Calculated properties

[r2SCAN] Ag2Au5Zn3 in C2/c: nearest neighbours (Au–Zn) = 2.54 Å, nearest neighbours (Ag–Ag) = 2.86 Å
[r2SCAN] Na3Sc2ZrO6 in C2/m: nearest neighbours (Zr–O) = 2.15 Å, nearest neighbours (Sc–O) = 2.16 Å, nearest neighbours (Na–O) = 2.41 Å